DFT results

* Au4Br3Cl [Imm2, orthorhombic]: hybrid DFT (HSE06) (remark: doubtful: it includes the strain energy of another functional's geometry) enthalpy of mixing ΔH_mix from the I41/amd end members AuCl and AuBr 0.806 meV/atom